DFT results

ScNiPtGa (P-6m2) / r2SCAN / interband imaginary permittivity ε″ at 3 eV: 13 / interband imaginary permittivity ε″ at 5 eV: 7.5
Y2PtGa3 (Fmmm) / r2SCAN / interband imaginary permittivity ε″ at 0.5 eV: 49 / interband imaginary permittivity ε″ at 0.75 eV: 35 / interband imaginary permittivity ε″ at 1 eV: 18 / interband imaginary permittivity ε″ at 1.25 eV: 17 / interband imaginary permittivity ε″ at 1.5 eV: 16 / interband imaginary permittivity ε″ at 2 eV: 17
Sc4Pd2CuIn (R-3m) / r2SCAN / interband imaginary permittivity ε″ at 0.5 eV: 98 / interband imaginary permittivity ε″ at 0.75 eV: 42 / interband imaginary permittivity ε″ at 1 eV: 16 / interband imaginary permittivity ε″ at 1.25 eV: 9.5 / interband imaginary permittivity ε″ at 1.5 eV: 7.1 / interband imaginary permittivity ε″ at 2 eV: 7.5
Y6Ge3Se2S (C2/m) / r2SCAN / interband imaginary permittivity ε″ at 0.5 eV: 14 / interband imaginary permittivity ε″ at 0.75 eV: 12 / interband imaginary permittivity ε″ at 1 eV: 13 / interband imaginary permittivity ε″ at 1.25 eV: 13 / interband imaginary permittivity ε″ at 1.5 eV: 12 / interband imaginary permittivity ε″ at 2 eV: 9.8
RhPdPt2 (P4/mmm) / r2SCAN / interband imaginary permittivity ε″ at 0.5 eV: 161 / interband imaginary permittivity ε″ at 0.75 eV: 109 / interband imaginary permittivity ε″ at 1 eV: 67 / interband imaginary permittivity ε″ at 1.25 eV: 42 / interband imaginary permittivity ε″ at 1.5 eV: 33 / interband imaginary permittivity ε″ at 2 eV: 24
Ti2Ni2PdPtAl2 (P-4m2) / r2SCAN / interband imaginary permittivity ε″ at 3 eV: 18 / interband imaginary permittivity ε″ at 5 eV: 8.1
Sc4RhAgAu2 (R-3m) / r2SCAN / interband imaginary permittivity ε″ at 3 eV: 8.3 / interband imaginary permittivity ε″ at 5 eV: 8.3
Sc3RuSi3 (Pnma) / r2SCAN / interband imaginary permittivity ε″ at 3 eV: 14 / interband imaginary permittivity ε″ at 5 eV: 9.4
Li2CdSn (F-43m) / r2SCAN / interband imaginary permittivity ε″ at 3 eV: 32 / interband imaginary permittivity ε″ at 5 eV: 3.4
Mg2Pd2In (Fdd2) / r2SCAN / interband imaginary permittivity ε″ at 3 eV: 7.8 / interband imaginary permittivity ε″ at 5 eV: 5.0
Rh2Ir3S8 (C2/m) / r2SCAN / interband imaginary permittivity ε″ at 0.5 eV: 22 / interband imaginary permittivity ε″ at 0.75 eV: 16 / interband imaginary permittivity ε″ at 1 eV: 17 / interband imaginary permittivity ε″ at 1.25 eV: 16 / interband imaginary permittivity ε″ at 1.5 eV: 17 / interband imaginary permittivity ε″ at 2 eV: 13
WPd5Au4 (P4/mmm) / r2SCAN / interband imaginary permittivity ε″ at 3 eV: 13 / interband imaginary permittivity ε″ at 5 eV: 6.5